At the r2SCAN+rVV10 level, one Cs atom on free-standing graphene with a Stone-Wales defect (where it lands) (remark: the atom heals the defect; the spin state depends on the k-mesh) shows a Hirshfeld spin moment of Cs of 0.00 μB and a net spin moment of 0 μB.